Computed values

Q: What does PET-OMat-S (machine-learned potential) give for SnIn5Sb2AsTe (space group #1)?
A: The volume is 35.6 Å³ per atom.

Q: What does PET-OMat-S (machine-learned potential) give for Al2Ni2Y (space group #139) (remark: without LO-TO splitting)?
A: The highest zone-center phonon is 335 cm⁻¹.

Q: What does DFT-PBEsol give for AuZr3Hf3Sb2 (space group #189) (remark: without LO-TO splitting)?
A: The highest zone-center phonon is 200 cm⁻¹.

Task: estimate the DFT-PBEsol result for the (001) surface of Cd2CuP2O8 (space group P-1) (19.5 Å film).
Answer: electron affinity 5.46 eV

Q: What does DFT-r2SCAN give for a neutral Mg vacancy (next to 12 Mg) in Mg14NbGa (space group P-6m2) (32-atom cell, from the pure elements)?
A: The formation energy is 0.65 eV.

Task: estimate the DFT-HSE06 result for vanadium on the Nb site in NbTaO5 (space group #12) (1 in 4).
Answer: calculated widest gap near the Fermi level 2.780 eV and calculated gap between filled and empty levels 2.780 eV

Q: What does r²SCAN+rVV10 give for VMoS3Te (space group #156)?
A: The density of states within about 0.4 eV of the Fermi level is 0.239 states/eV per atom, the spin polarisation near the Fermi level is -10.60 % and the largest spin moment on one atom is 1.173 μB.

Task: estimate the r²SCAN+SOC result for the Mo5Ta3(100) surface (space group #107) (6.7 Å film) (remark: doubtful: it includes the strain energy of another functional's geometry).
Answer: surface energy 3.09 J/m²